Computed values

Calculations on a Ca substitutional on Mg in Mg2ScNi9 intermetallic in R-3m, #166 (1/6 substitution) with MACE-MPA-0 (machine-learned potential) yield a substitution energy of 0.2 eV.

With r²SCAN+SOC, we obtain for a Br substitutional on Te in platinum bismuth telluride Pt3Bi4Te2 in P31m, #157 (1/6 substitution) (remark: doubtful: it includes the strain energy of another functional's geometry) a substitution energy of 0.3 eV.

With r2SCAN, we obtain for a S substitutional on Te (8-fold site) in Ni6GeTe2 in I4mm, #107 (1/8 substitution) a substitution energy of -0.3 eV.

Calculations on an Al substitutional on Ga in AgGaO2 (silver gallium oxide) in Pna2_1, #33 (1/8 substitution) with PET-OMat-S (machine-learned potential) yield a substitution energy of -2.9 eV.

Calculations on a Pb substitutional on Al in AgAlO2 (silver aluminum oxide) in Pna2_1, #33 (1/8 substitution) with PBEsol yield a substitution energy of 6.3 eV.

With PBEsol, we obtain for a K substitutional on Rb in Cs3RbHg2Sn2 intermetallic in Pm, #6 (1/4 substitution) a substitution energy of 0.0 eV.

With HSE06, we obtain for F substituting for P in chalcopyrite ZnSnP2 in I-42d (1 in 16) (remark: doubtful: it includes the strain energy of another functional's geometry) a substitution energy of -1.8 eV.

With r2SCAN, we obtain for an In substitutional on Hg in B2 HgCa (1/16 substitution) a substitution energy of 0.0 eV.